Within r²SCAN, CsH2N in Cm is found to have a shortest distance from Cs to its first shell of neighbours of 2.980 Å and a longest distance from Cs to its first shell of neighbours of 3.528 Å.
CsBiN in C2/m was studied in r²SCAN, where its shortest distance from Cs to its first shell of neighbours equals 3.294 Å and its longest distance from Cs to its first shell of neighbours equals 3.294 Å.
Within HSE, rhombohedral cesium hexafluoroosmate(V) in R-3, No. 148 (-1.5% uniaxial strain along [1-100]) (remark: doubtful: two programs disagree under PBEsol) is found to have a shortest distance from Cs to its first shell of neighbours of 3.144 Å.
monoclinic CsI2 (cesium iodide) in C2/m, No. 12 was studied in r²SCAN, where its shortest distance from Cs to its first shell of neighbours equals 3.857 Å and its longest distance from Cs to its first shell of neighbours equals 4.284 Å.